Crystal	Space group	System	Functional	Energy relative to the unstrained cell [meV/atom]	Uniaxial stress, positive in tension [GPa]
In4P2BiSb	Pmm2	-1.5% uniaxial strain along [100]	r2SCAN meta-GGA	1.597	-1.093